DFT results

[r2SCAN+rVV10] (XeF2)(TeF6) [#148]: magnetic moment = 0.00 μB/atom
[r2SCAN] (021)-oriented Y3Pd surface [#62]: work function Φ = 3.23 eV